Computed values

We ran DFT-PBEsol on fluorite-type MgF2 in Fm-3m and found that its mean high-frequency relative permittivity is 2.167, its n<sub>∞</sub> (orientational average) is 1.472 and its birefringence (n<sub>e</sub> − n<sub>o</sub>) is 0.000. In the lab, MgF2 (P42/mnm) shows a refractive index of 1.38 (approximate) and a size of the birefringence of 0.012 (single crystal, at 589.3 nm). In the lab, MgF2 (rutile, P42/mnm) shows an electronic permittivity of 1.91.
We ran DFT-PBEsol on Pb<sub>2</sub>AlTaO<sub>6</sub> in No. 225 and found that its mean high-frequency relative permittivity is 6.593, its n<sub>∞</sub> (orientational average) is 2.568 and its birefringence (n<sub>e</sub> − n<sub>o</sub>) is 0.000.
We ran DFT-PBEsol on vacancy-ordered double perovskite Rb<sub>2</sub>PdCl<sub>6</sub> (remark: doubtful) and found that its mean high-frequency relative permittivity is 3.798 and its n<sub>∞</sub> (orientational average) is 1.949.
When Sc<sub>2</sub>InAl<sub>2</sub>N<sub>5</sub> in No. 166 is calculated with AM05, the mean high-frequency relative permittivity is 7.939 and the n<sub>∞</sub> (orientational average) is 2.817.